According to PBE, the (1 0 0) surface plane of HfZrN [Pmn21, #31] (4.9 Å film) has a surface energy of 2.18 J/m².
At the LDA level, the (1 0 0) surface plane of Sn2ZnO3 [C2/m, #12] (4.4 Å film) (remark: doubtful: it includes the strain energy of another functional's geometry) shows a surface energy of 0.74 J/m².
At the PET-MAD-S 1.6 (machine-learned potential) level, the (110) surface of rock-salt PbSe [Fm-3m] (4.4 Å film) shows a surface energy of 0.22 J/m².
According to PBEsol, the (0 0 1) surface plane of Hf2TiC3 [Immm, #71] (19.1 Å film) has a surface energy of 3.84 J/m².
According to PET-OMAD-S (machine-learned potential), the (100) surface of La2Bi [I4/mmm] (6.9 Å film) has a surface energy of 0.61 J/m².
According to LDA, the (11-20) surface plane of ordered Mg0.25Zn0.75O [P3m1, #156] (8.0 Å film) has a surface energy of 1.35 J/m².
According to PBE, the (1 0 0) surface plane of InBi [P4/nmm, #129] (9.8 Å film) (remark: doubtful: it includes the strain energy of another functional's geometry) has a surface energy of 0.38 J/m².
At the CHGNet 0.3.0 (machine-learned potential) level, the (1 0 0) surface plane of ordered Zr0.5Ti0.5O2 [I-4m2, #119] (7.8 Å film) shows a surface energy of 0.53 J/m².
At the LDA level, the (1 1 1) surface plane of K2S [Fm-3m, #225] (12.7 Å film) (remark: doubtful: it includes the strain energy of another functional's geometry) shows a surface energy of 0.25 J/m².
According to PBE, the (1 1 0) surface plane of cubic GaN (8.0 Å film) has a surface energy of 1.71 J/m².
According to PBE, the (0 1 0) surface plane of Na2MnCl4 [Pbam, #55] (6.0 Å film) has a surface energy of 0.22 J/m².
According to WC, the (0 1 0) surface plane of ordered W0.5Mo0.5 [Cmmm, #65] (9.0 Å film) (remark: doubtful: it includes the strain energy of another functional's geometry) has a surface energy of 3.37 J/m².
According to EAM (force field), the (11-20) surface plane of AuAg [P-6m2, #187] (7.3 Å film) has a surface energy of 1.13 J/m².
At the SevenNet-0 (machine-learned potential) level, the (1 1 0) surface plane of Fe2PtPd [Pmmm, #47] (8.7 Å film) shows a surface energy of 1.19 J/m².
According to SevenNet-0 (machine-learned potential), the (001) surface of rutile ZnF2 [P42/mnm] (7.8 Å film) has a surface energy of 0.67 J/m².
According to PBE, the (1 1 0) surface plane of zincblende AlN (6.2 Å film) has a surface energy of 2.20 J/m².
At the PBEsol level, the (1 1 0) surface plane of HfPdAl [F-43m, #216] (6.5 Å film) shows a surface energy of 1.75 J/m².
At the PBE level, the (10-10) surface plane of CoNiTe4 [P-3m1, #164] (10.0 Å film) shows a surface energy of 0.54 J/m².
According to LDA, the (10-10) surface plane of anti-NiAs-type NbN (10.1 Å film) (remark: doubtful: it includes the strain energy of another functional's geometry) has a surface energy of 2.40 J/m².
At the PBEsol level, the (1 0 0) surface plane of ordered Cd0.8Hg0.2Te [Imm2, #44] (4.6 Å film) shows a surface energy of 0.22 J/m².
At the PBE level, the (010) surface of Zn3SSeTe [Cm] (8.2 Å film) shows a surface energy of 0.26 J/m².
At the PBE level, the (0001) surface plane of In [R-3m, #166] (14.2 Å film) shows a surface energy of 0.29 J/m². Experiment gives In (I4/mmm) a mean surface energy of 0.674 J/m² (high temperature, near melting point).
According to PBEsol, the (0 1 0) surface plane of Ta2CSe [Imm2, #44] (6.4 Å film) has a surface energy of 1.71 J/m².
At the r2SCAN level, the (11-20) surface of Si2CGe [P3m1] (6.8 Å film) shows a surface energy of 0.44 J/m².
At the PBEsol level, the (11-20) surface plane of GaAlNP [P3m1, #156] (3.5 Å film) shows a surface energy of 0.49 J/m².
According to PET-OMat-S (machine-learned potential), the (1 0 0) surface plane of WMo5 [P2/m, #10] (10.8 Å film) has a surface energy of 3.04 J/m².
At the PBE level, the (001) surface of BaAg2SnS4 [I222] (4.2 Å film) shows a surface energy of 0.24 J/m².
At the WC level, the (0001) surface plane of hcp Y (16.7 Å film) (remark: doubtful: it includes the strain energy of another functional's geometry) shows a surface energy of 1.09 J/m².
At the rigid-ion Morse (force field) level, the (110) surface of MgZnO2 [P4/mmm] (10.7 Å film) shows a surface energy of 1.05 J/m².
At the PBE level, the (010) surface of Ge2SiN4 [P21/m] (6.1 Å film) shows a surface energy of 2.05 J/m².
At the PBE level, the (10-11) surface plane of Fe2Ni [P-3m1, #164] (9.9 Å film) (remark: doubtful: it includes the strain energy of another functional's geometry) shows a surface energy of 2.07 J/m².
At the r2SCAN level, the (11-20) surface of Ti4Al2CN [P-3m1] (7.6 Å film) (remark: doubtful: it includes the strain energy of another functional's geometry) shows a surface energy of 2.47 J/m².